Computed values

O_i in a-InGaZnO4 (quench rate 3 K/ps) (at a site where it rests at charge 0 as a peroxide ion, with O bonded to Zn at 2.08 Å, Ga at 2.20 Å, Zn at 2.21 Å, and O bonded to Ga at 1.93 Å, In at 2.20 Å, Fermi level at the conduction band minimum, against ½O2) was studied in HISS (remark: a learned potential made the glass; not checked against measurements, and a related check on crystals missed; a single hole may be bound too weakly; one site in one model), where its formation energy (charge -1) equals -0.45 eV.
Within transition-state theory on r²SCAN+rVV10, one HF molecule in a-SiC:H with 42 at.% H (modeled as Si40C44H60) (remark: not checked against measurements; the glass is a bond-switching model; may hold only below about 10^4 Pa; uncertain by an order of magnitude or more; a real film may be far more permeable) is found to have a log10 of the permeability in mol/(m s Pa) (dilute gas, 25 °C, median over 5 cells) of -27.0.
Ir substituting for Al in corundum (Al2O3) (net spin 2 μB at charge +2 and 1 μB at charge +1) was studied in DD-r²SCAN, where its mass-weighted displacement ΔQ between the charge states (+2/+1) equals 1.06 amu^½ Å and its largest displacement of an atom between the charge states (+2/+1) equals 0.12 Å.
Within rev-vdW-DF2, Te_Se defect in a free-standing GaSe monolayer (remark: a lower bound, as the guest's own compounds aren't counted; not checked against measurements) is found to have a formation energy when neutral (Ga-rich, with Te from solid Te) of -0.49 eV and a formation energy when neutral (Se-rich, with Te from solid Te) of 0.57 eV.
The band of the torsion of SiH2 bonded to Si (mixed with the motion of the slab's own bonds; the lower in wavenumber of 2 such; one mode per cell) at the reacting site after the step Si2H6(g) → Si2H5* + H* (at the two atoms of one dimer (bare Si and bare Ge)) on clean Si(001)-2×1 (2.4 nm² cell) was studied in rev-vdW-DF2 (remark: the product may have lower forms; less sure, as it couples to atoms that were held), where its harmonic wavenumber equals 302 cm-1.
Within HSE06 hybrid DFT, Nb substituting for Hf next to a vacancy on the O sublattice in monoclinic HfO2 (on the O site with 4 Hf neighbours at a mean 2.20 Å, net spin 1 μB at charge 0 and 2 μB at charge -1) (remark: such values missed their lab check) is found to have a relaxation energy (charge 0, from the geometry of charge -1) of 0.81 eV, a Huang Rhys factor (charge 0, from the geometry of charge -1) of 16, an effective phonon energy (charge 0, along the 0/-1 configuration coordinate) of 43 meV, a relaxation energy (charge -1, from the geometry of charge 0) of 0.78 eV, a Huang Rhys factor (charge -1, from the geometry of charge 0) of 15 and an effective phonon energy (charge -1, along the 0/-1 configuration coordinate) of 42 meV.
Within harmonic transition-state theory on rev-vdW-DF2, the reaction SiHI* → SiI* + H* on Si-terminated PtSi(011) (axes b < a < c) (remark: this method missed its lab check on barriers) is found to have a log10 of the forward rate constant in s⁻¹ (200 °C) of 9.4, a log10 of the forward rate constant in s⁻¹ (300 °C) of 10.1, a log10 of the forward rate constant in s⁻¹ (400 °C) of 10.5 and a log10 of the backward rate constant in s⁻¹ (300 °C, per site at unit coverages) of 5.8.
The (111) surface of NiSi (space group Pnma) (outer planes as cut: Si/Si/Ni/Si at depths of 0.0/0.1/0.2/0.4 Å, axes: 5.2 × 3.4 × 5.6 Å) was studied in rev-vdW-DF2 (remark: not checked against measurements), where its surface energy (at mid-range chemical potentials) equals 2.08 J/m2, its surface energy (Si-poor limit) equals 2.15 J/m2 and its surface energy (Si-rich limit) equals 2.00 J/m2.
Within r²SCAN + Landauer transport, F impurity at the hcp Ru (10-11)[1-210] symmetric tilt GB (substituting for Ru, 1.52 solute atoms per nm²) (remark: this method missed its lab check on pure metals' clean boundaries; may not be converged) is found to have a specific resistance added to the clean boundary's of 0.241 fΩ m², a specific resistance of 0.525 fΩ m², a mean electron reflection probability of 46.0 % and a Landauer conductance per area of 0.8770 ×10¹⁵ S/m².
Within RPBE//rev-vdW-DF2, CCHCHC(C)O/Ir(211) (remark: the same calculation in rev-vdW-DF2 missed its lab check) is found to have a formation energy (against CH4(g), H2O(g) and H2(g)) of 7.23 eV.
Within r²SCAN+rVV10, the reaction CF3C2H4SH → C3H4F3S* + H* (by S-H scission, opening one of the surface's Si-O bonds) on a-SiO2 with an OH site density of 4.1 sites/nm² (1.45 nm² cell) (remark: one patch of a glass that a learned potential made; the slab has a lower form) is found to have a Bader charge of the reacting Si atom at the transition state of 3.26 e, a Bader charge of the reacting O atom at the transition state of -1.56 e, a Bader charge of the reacting S atom at the transition state of -0.56 e and a Bader charge of the reacting H atom at the transition state of 0.48 e.
CaPd5 (space group P6/mmm) ((0001) top surface, current in that plane and perpendicular to [11-20], single crystal with fully diffuse surfaces) was studied in r²SCAN + a Boltzmann size-effect model (remark: not checked against measurements; its bulk resistivity comes from a calculation that missed its lab check), where its thin-film resistivity at 295 K (5 nm thick) equals 27.2 μΩ cm, its thin-film resistivity at 295 K (10 nm thick) equals 24.7 μΩ cm and its thin-film resistivity at 295 K (20 nm thick) equals 23.3 μΩ cm.
A Ru atom (in C8H10O2Ru; bonded to 6 C, and to 3 Al of the surface) of the adsorbed product of the step Ru(dmbd)(CO)3 → Ru(dmbd)(CO)2* + CO* (dmbd = 2,3-dimethylbutadiene) on uncovered (111) face of aluminum (coverage 0.91 per nm²) was studied in r²SCAN ΔSCF on r²SCAN+rVV10 geometries (remark: not checked against measurements; the product may have lower forms; less sure for a transition metal in a compound), where its core-level Ru 3d5/2 binding-energy shift (relative to Ru bonded to 7 C in gaseous Ru(dmbd)(CO)3, after adding the adsorbate-free surface's work function) equals -2.23 eV, its initial-state part of the Ru 3d5/2 shift (relative to Ru bonded to 7 C in gaseous Ru(dmbd)(CO)3, after adding the adsorbate-free surface's work function) equals 0.18 eV and its final-state (screening) part of the Ru 3d5/2 shift (relative to Ru bonded to 7 C in gaseous Ru(dmbd)(CO)3, after adding the adsorbate-free surface's work function) equals -2.41 eV.
Within r²SCAN+rVV10, an unsupported (001) nanosheet comprising 6 cationic layers of orthorhombic Pca21-ZrO2 (polar axis c, 1×2 cell, with 1 × (O²⁻ added on the positive face and O²⁻ taken off on the negative face) per 53 Å² cell) (remark: not checked against measurements) is found to have a mean bond length of O bound to 2 cations (at the polarization's negative face) of 2.01 Å, a mean Bader charge of O bound to 2 cations (at the polarization's negative face) of -1.25 e, a mean bond length of O bound to 3 cations (at the polarization's negative face) of 2.17 Å, a mean Bader charge of O bound to 3 cations (at the polarization's negative face) of -1.34 e, a mean bond length of O bound to 4 cations (at the polarization's negative face) of 2.23 Å and a mean Bader charge of O bound to 4 cations (at the polarization's negative face) of -1.39 e.
Randomly placed interstitial N atoms in Cu (space group Fm-3m) (12.0 per 100 lattice sites) was studied in DFT (PBEsol), where its shortest distance from N to the nearest N equals 2.58 Å, its shortest distance from N to the nearest Cu equals 1.84 Å and its shortest distance from Cu to the nearest Cu equals 2.39 Å.
the reaction MoCp2* → Mo(Cp)* + (Cp)* on Mo(321) was studied in harmonic transition-state theory on RPBE//rev-vdW-DF2 (remark: the barrier may be too low, as DFT didn't follow the whole path), where its log10 of the forward rate constant in s⁻¹ (200 °C) equals 10.2, its log10 of the forward rate constant in s⁻¹ (300 °C) equals 10.7, its log10 of the forward rate constant in s⁻¹ (400 °C) equals 11.0 and its log10 of the backward rate constant in s⁻¹ (300 °C, per site at unit coverages) equals 4.5.
Within G0W0 from r²SCAN + r²SCAN relaxation energies, Ga on Hf's site in HfSiO4 (space group I41/amd) (remark: a charge may not be stable; the host's gap may be too narrow; the carriers probably lie mostly on the host's atoms; not converged with the cell's size; not checked against measurements) is found to have a transition level above valence band (-1/-2) of 6.88 eV.
the gas-phase dissociation Ta(NtBu)F2⁻ → Ta(NtBu)F + F⁻ was studied in ωB97M-V//ωB97X-D3(BJ) (remark: not checked against measurements; spin-contaminated), where its dissociation energy at 0 K equals 4.70 eV.
the gas-phase electron-impact dissociative ionization MnBr(CO) + e⁻ → Br⁺ + Mn(CO) + 2e⁻ was studied in PBE0-D3(BJ)//ωB97X-D3(BJ) (remark: not checked against measurements; a ligand is only loosely held, with no true bond), where its thermochemical threshold energy at 0 K equals 15.66 eV.
the gas-phase insertion Pt(CH3)2(cod) + SiCl2 → Pt(SiCl2CH3)(CH3)(cod) (cod: 1,5-cyclooctadiene) was studied in transition-state theory with Eckart tunneling on ωB97M-V//ωB97X-D3(BJ) (remark: this method missed its lab check on rates; overstated, as the saddle lies below the reactants; may be far slower at low pressure), where its log10 of the rate constant in cm³ molecule⁻¹ s⁻¹ (100 °C, high-pressure limit) equals -10.4, its log10 of the rate constant in cm³ molecule⁻¹ s⁻¹ (200 °C, high-pressure limit) equals -11.6, its log10 of the rate constant in cm³ molecule⁻¹ s⁻¹ (300 °C, high-pressure limit) equals -12.3 and its log10 of the rate constant in cm³ molecule⁻¹ s⁻¹ (400 °C, high-pressure limit) equals -12.9.
Within r²SCAN+rVV10, one Mn atom on suspended single-layer 1H-WS2 with two vertically aligned S vacancies, one per face (remark: this method missed its lab check) is found to have a binding energy (at its deepest site, against the free atom, positive if bound) of 2.85 eV, an energy relative to the free atom (at the transition state for passing through) of 1.31 eV, an energy relative to bulk Mn (at its deepest site) of 0.61 eV, an energy relative to bulk Mn (at the transition state for passing through) of 4.77 eV, an energy relative to an adatom on the pristine sheet (at its deepest site) of -2.22 eV and an energy relative to an adatom on the pristine sheet (at the transition state for passing through) of 1.94 eV.
C substituting for Si next to Hf substituting for Si in β-Si3N4 (charge -2, C1 symmetry, local vibrational mode: the 2nd highest of 2, mainly a stretch of N-C) was studied in r2SCAN meta-GGA, where its share of the mode's kinetic energy (on the defect's C) equals 0.50, its share of the mode's kinetic energy (on an N 1.38 Å from the defect's C) equals 0.37, its share of the mode's kinetic energy (on an N 1.31 Å from the defect's C) equals 0.09 and its angle of the motion from the c axis (for the defect's C) equals 69 degrees.
the oxidation of the Ge–Sn bond in the GeSn cluster model Ge(OH)3-SnH3 by HO2⁻ in water (3 further explicit waters, etchant at 1 mol/L, multistep oxidation) was studied in r²SCAN-D4/SMD//B3LYP-D4 (remark: this method missed its lab check), where its Gibbs energy of the reactant complex relative to the separated reactants (25 °C) equals -0.1 kJ/mol, its Gibbs energy of the first transition state relative to the separated reactants (Ge-O forms, 25 °C) equals 12.4 kJ/mol, its Gibbs energy of the intermediate relative to the separated reactants (adduct, 25 °C) equals -2.0 kJ/mol, its Gibbs energy of the second transition state relative to the separated reactants (Sn-O forms, Ge-Sn breaks, O-O breaks and 2 H transfers, 25 °C) equals 12.2 kJ/mol and its Gibbs energy of the product complex relative to the separated reactants (25 °C) equals -353.6 kJ/mol.
An O atom (bonded to 1 In and 3 Zn; 3.67 Å from the defect) at an O vacancy holding two H (charge +2; as one H on metal and a hydroxyl; the missing O was bonded to 1 In and 3 Zn; nearest metals Zn at 1.9 Å, Zn at 2.2 Å, In at 2.3 Å, Zn at 2.8 Å and Zn at 3.1 Å) in amorphous In-Zn oxide (In:Zn = 1:5) was studied in r2SCAN meta-GGA (remark: such values missed their lab check; a learned potential made the glass), where its quadrupole coupling C_Q of ¹⁷O equals -2.97 MHz and its field-gradient asymmetry η equals 0.47.
Within r²SCAN on HSE06 geometries, B on C's site in 4H-SiC (space group P63mc) (4H polytype, charge +1, spin 1, on the quasi-cubic site of C, about Cs symmetry, nucleus: Si with 3 C at 1.87 to 1.88 Å and 1 B at 2.01 Å, 2.01 Å from the atom with the most spin) (remark: the ground state is unsure; the isotropic part lacks core polarization) is found to have an isotropic ²⁹Si hyperfine coupling a of 1.37 MHz and an axial ²⁹Si hyperfine coupling b (A∥ = a + 2b) of -6.85 MHz.
Within ωB97M(2)//PBE0-D3(BJ), the gas-phase reaction BCl2(NiPr2) → BHCl2 + iPrN=CMe2 (remark: not checked against measurements) is found to have an activation enthalpy at 298 K (one step) of 209.9 kJ/mol.
Within r²SCAN+rVV10, a free-standing (101) film of 6 cation layers cut from rutile (P42/mnm) GeO2 (2×1 cell, with 1 H2O taken up on each face per 46 Å² cell) (remark: not checked against measurements) is found to have a mean cation Bader charge in cation layer 1 (counted from the surface, mean of both faces) of 2.49 e, a mean cation Bader charge in cation layer 2 (counted from the surface, mean of both faces) of 2.59 e and a mean cation Bader charge in cation layer 3 (counted from the surface, mean of both faces) of 2.59 e.
Within transition-state theory on r²SCAN-D4//ωB97M-V, the gas-phase reaction Mo(NMe2)6 → MoH(NMe2)5 + MeN=CH2 (remark: not checked against measurements) is found to have a log10 of the high-pressure rate constant in s⁻¹ (200 °C) of -12.9, a log10 of the high-pressure rate constant in s⁻¹ (300 °C) of -8.3 and a log10 of the high-pressure rate constant in s⁻¹ (400 °C) of -5.1.
decomposition of adsorbed COH to adsorbed OH and adsorbed atomic carbon on the Co(0001) surface was studied in rev-vdW-DF2 (remark: not checked against measurements), where its reaction energy (each species adsorbed separately) equals -0.03 eV.
Within HSE06-D3(BJ)//r²SCAN+rVV10, a neutral Sn atom on Si's site in Si(001) surface with a 2×1 surface unit cell and Cl termination (2.36 nm² cell) (remark: r2SCAN+rVV10 missed its lab check) is found to have a segregation energy from the ninth atomic layer to the sixth atomic layer (negative if favourable) of -0.01 eV.